compound & space group & system & functional & result \\
\hline
PtAu & P4/mmm, no. 123 & - & EAM (force field) & volume 17 Å³/atom \\
NaScAg$_{2}$As$_{2}$ & P$\bar{6}$2m, no. 189 & - & PBE & calculated band gap 0.0 eV \\
MoRu$_{3}$ (0001) surface & P6$_{3}$/mmc, no. 194 & film thickness 8.6 Å & PBEsol & work function 4.8 eV \\
YBiI$_{6}$ & R3, no. 146 & 2D form, 1-layer slab & HSE06@PBE & electron affinity 3.1 eV \\